Computed values

With r2SCAN+rVV10, we obtain for Ge-S-As glass (35 at.% S and 25 at.% As, balance Ge) (remark: a learned potential made the glass) a high-frequency dielectric constant of 10.8 and a static dielectric constant ε$_{0}$ of 16.7.
Calculations on Se-S-Sb-Ge glass (23 at.% S, 21 at.% Sb and 16 at.% Ge, balance Se) with r2SCAN+rVV10 (remark: a learned potential made the glass) yield a high-frequency dielectric constant of 7.13 and a static dielectric constant ε$_{0}$ of 13.8.
With r2SCAN+rVV10, we obtain for tantalum gallium hafnium oxide glass (Ta$_{0.57}$Ga$_{0.31}$Hf$_{0.12}$O$_{2.13}$) (remark: a learned potential made the glass) a high-frequency dielectric constant of 4.00 and a static dielectric constant ε$_{0}$ of 16.0.
Calculations on amorphous Zn32Al31In28Sn9 oxide with r2SCAN+rVV10 (remark: a learned potential made the glass) yield a high-frequency dielectric constant of 3.72 and a static dielectric constant ε$_{0}$ of 12.6.
Calculations on Ge-Zr-Hf-O glass (cation ratio Ge:Zr:Hf = 40:40:20) with r2SCAN+rVV10 (remark: a learned potential made the glass) yield a high-frequency dielectric constant of 3.90 and a static dielectric constant ε$_{0}$ of 15.0.
Calculations on silicon zirconium titanium boron oxide glass (Si$_{0.73}$Zr$_{0.12}$Ti$_{0.09}$B$_{0.06}$O$_{1.97}$) with r2SCAN+rVV10 (remark: a learned potential made the glass) yield a high-frequency dielectric constant of 2.53 and a static dielectric constant ε$_{0}$ of 5.31.
With r2SCAN+rVV10, we obtain for Se-As-Si-Te glass (19 at.% As, 18 at.% Si and 18 at.% Te, balance Se) (remark: a learned potential made the glass) a high-frequency dielectric constant of 7.17 and a static dielectric constant ε$_{0}$ of 10.3.
With r2SCAN+rVV10, we obtain for SiCaON glass (34.7 at.% Si, 2.2 at.% Ca, 46.1 at.% O and 17 at.% N) (remark: a learned potential made the glass; the cells have voids) a high-frequency dielectric constant of 2.62 and a static dielectric constant ε$_{0}$ of 5.37.
Calculations on amorphous Hf74Sc26 oxide with r2SCAN+rVV10 (remark: a learned potential made the glass) yield a high-frequency dielectric constant of 4.36 and a static dielectric constant ε$_{0}$ of 20.5.
With r2SCAN+rVV10, we obtain for SiBCaON glass (26.2 at.% Si, 11.8 at.% B, 4.2 at.% Ca, 24.2 at.% O and 33.5 at.% N) (remark: a learned potential made the glass) a high-frequency dielectric constant of 3.16 and a static dielectric constant ε$_{0}$ of 7.13.
With r2SCAN+rVV10, we obtain for boron silicon barium oxide glass (B$_{0.63}$Si$_{0.2}$Ba$_{0.17}$O$_{1.515}$) (remark: a learned potential made the glass) a high-frequency dielectric constant of 2.47 and a static dielectric constant ε$_{0}$ of 6.38.